Computed values

With HSE06-D3(BJ)//r²SCAN+rVV10 with a CCSD(T) cluster correction, we obtain for the reaction O-AlMeCl* + H2O2 → O-AlCl(OOH)* + CH4 (co-reactant's ligand exchange; following O-H* + AlMe2Cl → O-AlMeCl* + CH4; the grafted Al is bonded to one O and one OH of the surface) on hydroxylated α-cristobalite SiO₂(101) (single silanols, 4.9 OH/nm²) (cell area 1.63 nm²) (remark: not checked against measurements) an energy of adsorption of the unreacted species (exothermic taken as negative) of -0.82 eV, a reaction energy with reactants and products at infinite separation of -1.53 eV, an E(adsorbed products before desorption) − E(separated reactants) of -1.73 eV and an energy required to desorb the gaseous product of 0.20 eV. With HSE06-D3(BJ)//r²SCAN+rVV10, we obtain for the etch step (*Ge)SiH2Cl + HF(g) → *GeH + SiH2ClF(g) (HF breaking the last Si-Ge back bond) on Ge(111), with one H on each top Ge atom (1.25 nm² cell) (remark: not checked against measurements) an adsorption energy of the pre-reaction complex (negative if exothermic) of -0.22 eV, a ΔE_rxn with reactants and products at infinite separation of -0.66 eV, a ΔE_rxn from isolated reactants to adsorbed products (before desorption) of -0.94 eV and an E_des of the gaseous product of 0.28 eV. With rev-vdW-DF2//r²SCAN+rVV10, we obtain for the etch step (*Si)3CH + Cl(g) → (*Si)3C• + HCl(g) (Cl• taking H) on 4H-SiC(000-1), with one H on each top C atom (0.98 nm² cell) (remark: not checked against measurements; on the hexagonally stacked one of this polytype's two terraces; the gas has taken charge in one state, which semilocal DFT tends to put too low; without the halogen atom's spin-orbit coupling) an adsorption energy of the unreacted molecule (negative = exothermic) of -1.34 eV. Calculations on the etch step (*N)2HfF2 + HCl(g) → (*N)HfClF2 + *NH (HCl breaking the Hf-N back bond; once the site has reacted with 1 HF; Hf in place of the reacting Si atom; the site also has a dative bond to *NH; the site also has a dative bond to *NH2) on β-Si3N4(0001) with 6.0 NH2 and 6.0 NH per nm² (1.50 nm² cell) with rev-vdW-DF2//r²SCAN+rVV10 (remark: not checked against measurements; a proton is already shared or passed in the adsorbed state) yield an adsorption energy of the pre-reaction complex (negative if exothermic) of -1.10 eV. Calculations on the etch step (*Si)2(*SiH)Si(NH2) + HCl(g) → (*Si)2SiCl(NH2) + *SiH2 (HCl breaking the Si-Si dimer bond) on (100)-oriented silicon (2×1 surface, 1 NH₂ + 1 H on each dimer, all NH₂ on one side of the dimer row) (cell area 1.18 nm²) with rev-vdW-DF2//r²SCAN+rVV10 (remark: not checked against measurements; a proton is already shared or passed in the adsorbed state) yield an adsorption energy of the pre-reaction complex (negative if exothermic) of -0.95 eV. Calculations on the reaction SiH3CH3(g) → SiH3* + CH3* (dissociative adsorption; SiH3 goes to the Sn atom and CH3 to the Ge atom) at the two atoms of one dimer (bare Ge and bare Sn) on otherwise H-covered Ge(001)-2×1 (2.56 nm² cell) with rev-vdW-DF2//r²SCAN+rVV10 (remark: not checked against measurements) yield a precursor-state adsorption energy before reaction (negative = bound) of -0.42 eV and a reaction energy at the most stable site found, from separated reactants to product of -0.93 eV. With HSE06-D3(BJ)//r²SCAN+rVV10, we obtain for the reaction O-H* + SiBr4 → O-SiBr3* + HBr (first ligand exchange) on hydroxylated α-Al2O3(0001), with 15.3 bridging OH per nm² (1.37 nm² cell) (remark: not checked against measurements) an energy of adsorption of the unreacted species (exothermic taken as negative) of -0.72 eV, a reaction energy with reactants and products at infinite separation of -0.58 eV and a reaction energy from separated reactants to separated products at the most favorable site found of -0.72 eV.